Calculated properties

Compound & Case & Functional & Remark & Trap level E_t(+3/+1) referenced to E_V of orthorhombic HfO2 [eV] \\
\hline
O vacancy plus H close to the interface between orthorhombic-phase HfO2(100) and amorphous SiO2 & within orthorhombic-phase HfO2 at a distance of 0.3 Å from interface 1 & TASK & one site in one model; the passivant doesn't stay bonded at the defect; its depth differs with its charge; the same calculation in HSE06 missed its lab check & 2.84 \\